First-principles data

N replacing O in the Mo(110) / a-SiO2 / Mo(110) stack with 1.8 O atoms per nm² in excess, 2-fold Si-coordinated site in a-SiO2, 4.7 Å from the electrode's outermost plane at interface 1, 8.9×10¹³ cm⁻² | HSE06 (remark: one site in one model) | equilibrium defect charge state at the electrode's Fermi level: -1 e | change in the electrode's Bader electron count caused by the defect: -0.42 | nearest-neighbor distance of the N atom, to Si: 1.6 Å | qB(N), the net Bader charge: -2.32 e
N replacing O in the W(110) / a-Al2O3 / W(110) stack with 6.2 O atoms per nm² in excess, 3-fold Al-coordinated site in a-Al2O3, 8.8 Å from the electrode's outermost plane at interface 1, 8.8×10¹³ cm⁻² | HSE06 (remark: one site in one model; includes another atom's leaving its site) | equilibrium defect charge state at the electrode's Fermi level: -1 e | nearest-neighbor distance of the N atom, to Al: 1.84 Å
H on O's site in a stack of monoclinic ZrO2(010) between TiN(001) electrodes with 5.5 more O per nm², monoclinic ZrO2 region, 10.0 Å away from the last atomic plane of the electrode at interface 1, bonded to 3×Zr, 9.2×10¹³ cm⁻² | r2SCAN (remark: one site in one model) | equilibrium defect charge state at the electrode's Fermi level: 1 e | change in the electrode's Bader electron count caused by the defect: 0.36 | qB(H), the net Bader charge: -0.63 e | nearest-neighbor distance of the H atom, to Zr: 2.13 Å
La on Al's site in a stack of amorphous Al2O3 between TiN(001) electrodes with 5.2 more O per nm², 4-fold O-coordinated site in a-Al2O3, 8.9 Å from the electrode's outermost plane at interface 2, 8.6×10¹³ cm⁻² | LAK (remark: one site in one model; includes another atom's leaving its site) | equilibrium defect charge state at the electrode's Fermi level: 0.00 e | change in the electrode's Bader electron count caused by the defect: 0.07 | qB(La), the net Bader charge: 2.15 e
oxygen vacancy in TiN(001)/a-HfO2/TiN(001) stack with 5.2 extra O atoms per nm², 4-fold Hf-coordinated site in a-HfO2, 7.8 Å from the electrode's outermost plane at interface 1, 8.6×10¹³ cm⁻² | HSE06 (remark: one site in one model; the defect moves or rebonds away from this site; includes another atom's leaving its site) | equilibrium defect charge state at the electrode's Fermi level: 2 e | change in the electrode's Bader electron count caused by the defect: 0.64 | shortest Hf–Hf interatomic distance across the vacancy: 3.40 Å
O vacancy in a stack of orthorhombic Hf0.5Zr0.5O2 between TiN(111) electrodes, site bound to 2 Hf and 1 Zr in the o-Hf0.5Zr0.5O2 layer, 8.6 Å away from the electrode's terminating plane at interface 2, defect density 6.3 × 10¹³ cm⁻² | HSE06 (remark: one site in one model; includes a false magnetism of the electrode) | equilibrium defect charge state at the electrode's Fermi level: 0.00 e | change in the electrode's Bader electron count caused by the defect: -0.01 | shortest Zr-Hf distance across the vacancy: 3.47 Å
La_Hf defect in a W(110)/monoclinic HfO2(010)/W(110) capacitor (O excess of 5.6 nm⁻²), monoclinic HfO2 region, 10.6 Å away from the last atomic plane of the electrode at interface 2, bonded to 7×O, 9.4×10¹³ cm⁻² | r2SCAN (remark: one site in one model) | equilibrium defect charge state at the electrode's Fermi level: -1 e | change in the electrode's Bader electron count caused by the defect: -0.43 | qB(La), the net Bader charge: 2.14 e | nearest-neighbor distance of the La atom, to O: 2.24 Å
N replacing O in the Ru(0001) / a-SiO2 / Ru(0001) stack with 1.1 O atoms per nm² in excess, 2-fold Si-coordinated site in a-SiO2, 9.7 Å from the electrode's outermost plane at interface 1, 10.5×10¹³ cm⁻² | HSE06 (remark: one site in one model; includes a false magnetism of the electrode) | equilibrium defect charge state at the electrode's Fermi level: -1 e | change in the electrode's Bader electron count caused by the defect: -0.62 | nearest-neighbor distance of the N atom, to Si: 1.7 Å | qB(N), the net Bader charge: -2.33 e
an O vacancy in a stack of amorphous Al2O3 between Pt(111) electrodes, 5.6 Å from the electrode's outer plane at interface 1, in the amorphous Al2O3, at a site bonded to 4 Al, 9.9×10¹³ per cm² | LAK (remark: one site in one model; the defect moves or rebonds away from this site; only metastable here; run without spin) | equilibrium defect charge state at the electrode's Fermi level: 2 e | change in the electrode's Bader electron count caused by the defect: 0.93
extra H atom at an interstitial site in an amorphous HfO2 stack between TaN(001) electrodes, O-enriched by 4.8 per nm², 9.6 Å from the outermost electrode plane at interface 1, in a-HfO2, 8.0×10¹³ cm⁻² | LAK (remark: one site in one model) | equilibrium defect charge state at the electrode's Fermi level: -1 e | change in the electrode's Bader electron count caused by the defect: -0.46 | qB(H), the net Bader charge: -0.59 e
extra H atom at an interstitial site in a stack of monoclinic HfO2(001) between Ti3AlC(001) electrodes, in m-HfO2, 5.4 Å from the electrode surface plane at interface 1, areal density 7.5×10¹³ cm⁻² | r2SCAN (remark: one site in one model) | equilibrium defect charge state at the electrode's Fermi level: -1 e | change in the electrode's Bader electron count caused by the defect: -0.25 | qB(H), the net Bader charge: -0.60 e | nearest-neighbor distance of the H atom, to Hf: 2.07 Å
an O vacancy in a stack of amorphous Al2O3 between Mo(110) electrodes with 6.2 more O per nm², 9.6 Å from the electrode's outer plane at interface 2, in the amorphous Al2O3, at a site bonded to 3 Al, 8.9×10¹³ per cm² | LAK (remark: one site in one model) | equilibrium defect charge state at the electrode's Fermi level: 0.00 e
F substituting for O in amorphous Al2O3 sandwiched between Ru(0001) electrodes, 3-fold Al-coordinated site in a-Al2O3, 8.2 Å from the electrode's outermost plane at interface 1, 10.5×10¹³ cm⁻² | HSE06 (remark: one site in one model; includes another atom's leaving its site; the charge is unsure; run without spin) | equilibrium defect charge state at the electrode's Fermi level: 1 e
O_i in the W(110)-electrode/amorphous SiO2/W(110)-electrode stack with 1.8 nm⁻² of excess O, 8.6 Å from the outermost electrode plane at interface 2, in a-SiO2, 8.8×10¹³ cm⁻² | LAK (remark: one site in one model) | equilibrium defect charge state at the electrode's Fermi level: -1 e
an O vacancy in a stack of amorphous ZrO2 between Pt(111) electrodes, 9.6 Å from the electrode's outer plane at interface 1, in the amorphous ZrO2, at a site bonded to 4 Zr, 9.9×10¹³ per cm² | LAK (remark: one site in one model; run without spin) | equilibrium defect charge state at the electrode's Fermi level: 2 e | change in the electrode's Bader electron count caused by the defect: 0.80
substitutional La on the Hf site in the Mo(110)/m-HfO2(010)/Mo(110) metal–insulator–metal stack, monoclinic HfO2 region, 10.4 Å away from the last atomic plane of the electrode at interface 1, bonded to 7×O, 9.4×10¹³ cm⁻² | r2SCAN (remark: one site in one model) | equilibrium defect charge state at the electrode's Fermi level: -1 e | change in the electrode's Bader electron count caused by the defect: -0.25 | qB(La), the net Bader charge: 2.14 e | nearest-neighbor distance of the La atom, to O: 2.24 Å
H interstitial in a Pt(111)/monoclinic HfO2(010)/Pt(111) stack, in m-HfO2, 8.8 Å from the electrode surface plane at interface 2, areal density 9.4×10¹³ cm⁻² | r2SCAN (remark: one site in one model) | equilibrium defect charge state at the electrode's Fermi level: 1 e | change in the electrode's Bader electron count caused by the defect: 0.39 | qB(H), the net Bader charge: 0.59 e | nearest-neighbor distance of the H atom, to O: 0.970 Å
oxygen vacancy in TaN(001)/a-Al2O3/TaN(001) stack with 4.8 extra O atoms per nm², 3-fold Al-coordinated site in a-Al2O3, 7.8 Å from the electrode's outermost plane at interface 1, 8.0×10¹³ cm⁻² | r2SCAN (remark: one site in one model) | equilibrium defect charge state at the electrode's Fermi level: 2 e | change in the electrode's Bader electron count caused by the defect: 0.85 | shortest Al–Al interatomic distance across the vacancy: 3.34 Å